Calculated properties

We ran r²SCAN on monoclinic Hf₂Zr₈Ti (C2/m) and found that its sizes of spin moments (with spin-orbit coupling, Ti) is 1.41 μB.
When Y6Au2Se3S (C2/m) is calculated with r²SCAN, the plasma frequency is 2.72 eV, the rms Fermi velocity is 3.91 ×10⁵ m/s, the resistivity times mean free path is 28.0 ×10⁻¹⁶ Ω m², the lowest plasma frequency is 2.16 eV, the highest plasma frequency is 3.16 eV and the resistivity times mean free path along best axis is 22.3 ×10⁻¹⁶ Ω m².